G0W0@ωB97X-D3(BJ)//ωB97X-D3(BJ) gives gaseous InCl3(NCMe) (name: (acetonitrile)trichloroindium) (remark: not checked against measurements) a vertical ionization energy from occupied level 2 (counted from the HOMO, degenerate levels as one) of 11.1 eV, a vertical ionization energy from occupied level 3 (counted from the HOMO, degenerate levels as one) of 11.4 eV, a vertical ionization energy from occupied level 4 (counted from the HOMO, degenerate levels as one) of 12.3 eV, a vertical ionization energy from occupied level 5 (counted from the HOMO, degenerate levels as one) of 13.8 eV, a vertical ionization energy from occupied level 6 (counted from the HOMO, degenerate levels as one) of 14.6 eV and a vertical ionization energy from occupied level 7 (counted from the HOMO, degenerate levels as one) of 17.0 eV.
G0W0@ωB97X-D3(BJ)//ωB97X-D3(BJ) predicts that gaseous Al(CH2SiMe3)Cl2 (name: dichloro(trimethylsilylmethyl)aluminium) (remark: not checked against measurements) has a vertical ionization energy from occupied level 2 (counted from the HOMO, degenerate levels as one) of 11.2 eV, a vertical ionization energy from occupied level 3 (counted from the HOMO, degenerate levels as one) of 11.7 eV, a vertical ionization energy from occupied level 4 (counted from the HOMO, degenerate levels as one) of 12.0 eV, a vertical ionization energy from occupied level 5 (counted from the HOMO, degenerate levels as one) of 12.3 eV, a vertical ionization energy from occupied level 6 (counted from the HOMO, degenerate levels as one) of 12.7 eV and a vertical ionization energy from occupied level 7 (counted from the HOMO, degenerate levels as one) of 13.2 eV.
G0W0@ωB97X-D3(BJ)//ωB97X-D3(BJ) gives gaseous AlF3(py) (name: trifluoro(pyridine)aluminium) (remark: not checked against measurements) a vertical ionization energy from occupied level 2 (counted from the HOMO, degenerate levels as one) of 12.0 eV, a vertical ionization energy from occupied level 3 (counted from the HOMO, degenerate levels as one) of 13.0 eV, a vertical ionization energy from occupied level 4 (counted from the HOMO, degenerate levels as one) of 13.5 eV, a vertical ionization energy from occupied level 5 (counted from the HOMO, degenerate levels as one) of 13.9 eV, a vertical ionization energy from occupied level 6 (counted from the HOMO, degenerate levels as one) of 14.3 eV and a vertical ionization energy from occupied level 7 (counted from the HOMO, degenerate levels as one) of 14.3 eV.
G0W0@ωB97X-D3(BJ)//ωB97X-D3(BJ) gives gaseous SnF4(PMe3) (name: tetrafluoro(trimethylphosphine)tin) (remark: not checked against measurements) a vertical ionization energy from occupied level 2 (counted from the HOMO, degenerate levels as one) of 13.6 eV, a vertical ionization energy from occupied level 3 (counted from the HOMO, degenerate levels as one) of 13.6 eV, a vertical ionization energy from occupied level 4 (counted from the HOMO, degenerate levels as one) of 13.9 eV, a vertical ionization energy from occupied level 5 (counted from the HOMO, degenerate levels as one) of 14.1 eV, a vertical ionization energy from occupied level 6 (counted from the HOMO, degenerate levels as one) of 15.0 eV and a vertical ionization energy from occupied level 7 (counted from the HOMO, degenerate levels as one) of 15.1 eV.
G0W0@ωB97X-D3(BJ)//ωB97X-D3(BJ) gives gaseous InCl3 (name: indium trichloride) (remark: not checked against measurements) a vertical ionization energy from occupied level 2 (counted from the HOMO, degenerate levels as one) of 12.2 eV, a vertical ionization energy from occupied level 3 (counted from the HOMO, degenerate levels as one) of 12.7 eV, a vertical ionization energy from occupied level 4 (counted from the HOMO, degenerate levels as one) of 13.4 eV, a vertical ionization energy from occupied level 5 (counted from the HOMO, degenerate levels as one) of 15.5 eV, a vertical ionization energy from occupied level 6 (counted from the HOMO, degenerate levels as one) of 24.6 eV and a vertical ionization energy from occupied level 7 (counted from the HOMO, degenerate levels as one) of 25.2 eV.
G0W0@ωB97X-D3(BJ)//ωB97X-D3(BJ) predicts that gaseous SnF(NH2) (name: amidofluorotin) (remark: not checked against measurements) has a vertical ionization energy from occupied level 2 (counted from the HOMO, degenerate levels as one) of 10.1 eV, a vertical ionization energy from occupied level 3 (counted from the HOMO, degenerate levels as one) of 13.3 eV, a vertical ionization energy from occupied level 4 (counted from the HOMO, degenerate levels as one) of 13.9 eV, a vertical ionization energy from occupied level 5 (counted from the HOMO, degenerate levels as one) of 16.5 eV, a vertical ionization energy from occupied level 6 (counted from the HOMO, degenerate levels as one) of 26.2 eV and a vertical ionization energy from occupied level 7 (counted from the HOMO, degenerate levels as one) of 34.3 eV.
G0W0@ωB97X-D3(BJ)//ωB97X-D3(BJ) predicts that gaseous Zn(OH)(iPr-amd) (name: (N,N'-diisopropylacetamidinato)(hydroxo)zinc) (remark: not checked against measurements) has a vertical ionization energy from occupied level 2 (counted from the HOMO, degenerate levels as one) of 10.0 eV, a vertical ionization energy from occupied level 3 (counted from the HOMO, degenerate levels as one) of 10.1 eV, a vertical ionization energy from occupied level 4 (counted from the HOMO, degenerate levels as one) of 10.3 eV, a vertical ionization energy from occupied level 5 (counted from the HOMO, degenerate levels as one) of 11.4 eV, a vertical ionization energy from occupied level 6 (counted from the HOMO, degenerate levels as one) of 11.4 eV and a vertical ionization energy from occupied level 7 (counted from the HOMO, degenerate levels as one) of 12.2 eV.
G0W0@ωB97X-D3(BJ)//ωB97X-D3(BJ) gives gaseous SnHBr3 (name: tribromohydridotin) (remark: not checked against measurements) a vertical ionization energy from occupied level 2 (counted from the HOMO, degenerate levels as one) of 11.2 eV, a vertical ionization energy from occupied level 3 (counted from the HOMO, degenerate levels as one) of 11.5 eV, a vertical ionization energy from occupied level 4 (counted from the HOMO, degenerate levels as one) of 13.0 eV, a vertical ionization energy from occupied level 5 (counted from the HOMO, degenerate levels as one) of 13.4 eV, a vertical ionization energy from occupied level 6 (counted from the HOMO, degenerate levels as one) of 17.3 eV and a vertical ionization energy from occupied level 7 (counted from the HOMO, degenerate levels as one) of 24.3 eV.
G0W0@ωB97X-D3(BJ)//ωB97X-D3(BJ) gives gaseous ZnMe(SMe) (name: (methanethiolato)(methyl)zinc) (remark: not checked against measurements) a vertical ionization energy from occupied level 2 (counted from the HOMO, degenerate levels as one) of 9.7 eV, a vertical ionization energy from occupied level 3 (counted from the HOMO, degenerate levels as one) of 11.2 eV, a vertical ionization energy from occupied level 4 (counted from the HOMO, degenerate levels as one) of 12.5 eV, a vertical ionization energy from occupied level 5 (counted from the HOMO, degenerate levels as one) of 13.9 eV, a vertical ionization energy from occupied level 6 (counted from the HOMO, degenerate levels as one) of 14.9 eV and a vertical ionization energy from occupied level 7 (counted from the HOMO, degenerate levels as one) of 14.9 eV.
G0W0@ωB97X-D3(BJ)//ωB97X-D3(BJ) predicts that gaseous Zn(OMe)2 (name: dimethoxozinc) (remark: not checked against measurements) has a vertical ionization energy from occupied level 2 (counted from the HOMO, degenerate levels as one) of 10.6 eV, a vertical ionization energy from occupied level 3 (counted from the HOMO, degenerate levels as one) of 10.9 eV, a vertical ionization energy from occupied level 4 (counted from the HOMO, degenerate levels as one) of 14.3 eV, a vertical ionization energy from occupied level 5 (counted from the HOMO, degenerate levels as one) of 14.5 eV, a vertical ionization energy from occupied level 6 (counted from the HOMO, degenerate levels as one) of 15.2 eV and a vertical ionization energy from occupied level 7 (counted from the HOMO, degenerate levels as one) of 15.3 eV.
G0W0@ωB97X-D3(BJ)//ωB97X-D3(BJ) predicts that gaseous TeCl(OiPr) (name: chloro(isopropoxo)tellurium) (remark: not checked against measurements) has a vertical ionization energy from occupied level 2 (counted from the HOMO, degenerate levels as one) of 10.7 eV, a vertical ionization energy from occupied level 3 (counted from the HOMO, degenerate levels as one) of 11.3 eV, a vertical ionization energy from occupied level 4 (counted from the HOMO, degenerate levels as one) of 12.0 eV, a vertical ionization energy from occupied level 5 (counted from the HOMO, degenerate levels as one) of 12.1 eV, a vertical ionization energy from occupied level 6 (counted from the HOMO, degenerate levels as one) of 12.8 eV and a vertical ionization energy from occupied level 7 (counted from the HOMO, degenerate levels as one) of 13.2 eV.
G0W0@ωB97X-D3(BJ)//ωB97X-D3(BJ) predicts that gaseous AlF3(OMe2) (name: (dimethyl ether)trifluoroaluminium) (remark: not checked against measurements) has a vertical ionization energy from occupied level 2 (counted from the HOMO, degenerate levels as one) of 13.9 eV, a vertical ionization energy from occupied level 3 (counted from the HOMO, degenerate levels as one) of 14.4 eV, a vertical ionization energy from occupied level 4 (counted from the HOMO, degenerate levels as one) of 14.7 eV, a vertical ionization energy from occupied level 5 (counted from the HOMO, degenerate levels as one) of 15.1 eV, a vertical ionization energy from occupied level 6 (counted from the HOMO, degenerate levels as one) of 15.5 eV and a vertical ionization energy from occupied level 7 (counted from the HOMO, degenerate levels as one) of 15.6 eV.
G0W0@ωB97X-D3(BJ)//ωB97X-D3(BJ) predicts that gaseous AlBr3(NCMe) (name: (acetonitrile)tribromoaluminium) (remark: not checked against measurements) has a vertical ionization energy from occupied level 2 (counted from the HOMO, degenerate levels as one) of 10.2 eV, a vertical ionization energy from occupied level 3 (counted from the HOMO, degenerate levels as one) of 10.6 eV, a vertical ionization energy from occupied level 4 (counted from the HOMO, degenerate levels as one) of 11.8 eV, a vertical ionization energy from occupied level 5 (counted from the HOMO, degenerate levels as one) of 13.4 eV, a vertical ionization energy from occupied level 6 (counted from the HOMO, degenerate levels as one) of 15.0 eV and a vertical ionization energy from occupied level 7 (counted from the HOMO, degenerate levels as one) of 17.9 eV.
G0W0@ωB97X-D3(BJ)//ωB97X-D3(BJ) gives gaseous InCl3(PMe3) (name: trichloro(trimethylphosphine)indium) (remark: not checked against measurements) a vertical ionization energy from occupied level 2 (counted from the HOMO, degenerate levels as one) of 10.9 eV, a vertical ionization energy from occupied level 3 (counted from the HOMO, degenerate levels as one) of 11.0 eV, a vertical ionization energy from occupied level 4 (counted from the HOMO, degenerate levels as one) of 12.0 eV, a vertical ionization energy from occupied level 5 (counted from the HOMO, degenerate levels as one) of 13.5 eV, a vertical ionization energy from occupied level 6 (counted from the HOMO, degenerate levels as one) of 14.4 eV and a vertical ionization energy from occupied level 7 (counted from the HOMO, degenerate levels as one) of 15.1 eV.
G0W0@ωB97X-D3(BJ)//ωB97X-D3(BJ) predicts that gaseous Al(acac)3 (name: tris(acetylacetonato)aluminium) (remark: not checked against measurements) has a vertical ionization energy from occupied level 2 (counted from the HOMO, degenerate levels as one) of 9.7 eV, a vertical ionization energy from occupied level 3 (counted from the HOMO, degenerate levels as one) of 11.0 eV, a vertical ionization energy from occupied level 4 (counted from the HOMO, degenerate levels as one) of 11.2 eV, a vertical ionization energy from occupied level 5 (counted from the HOMO, degenerate levels as one) of 11.9 eV, a vertical ionization energy from occupied level 6 (counted from the HOMO, degenerate levels as one) of 12.4 eV and a vertical ionization energy from occupied level 7 (counted from the HOMO, degenerate levels as one) of 12.5 eV.
G0W0@ωB97X-D3(BJ)//ωB97X-D3(BJ) predicts that gaseous Mg(SMe)2 (name: bis(methanethiolato)magnesium) (remark: not checked against measurements) has a vertical ionization energy from occupied level 2 (counted from the HOMO, degenerate levels as one) of 9.5 eV, a vertical ionization energy from occupied level 3 (counted from the HOMO, degenerate levels as one) of 10.3 eV, a vertical ionization energy from occupied level 4 (counted from the HOMO, degenerate levels as one) of 12.5 eV, a vertical ionization energy from occupied level 5 (counted from the HOMO, degenerate levels as one) of 15.0 eV, a vertical ionization energy from occupied level 6 (counted from the HOMO, degenerate levels as one) of 19.7 eV and a vertical ionization energy from occupied level 7 (counted from the HOMO, degenerate levels as one) of 23.8 eV.